HISS gives oxygen vacancy near the a-HfO2/a-In2O3 interface (3.7 Å into the amorphous In2O3 from interface 1, at a site bonded to 3 In) (remark: one site in one model; a metastable level in HSE06; the glass itself may hold the carrier; the same calculation in HSE06 missed its lab check) a +1/0 CTL referenced to the VBM of amorphous In2O3 of 2.29 eV.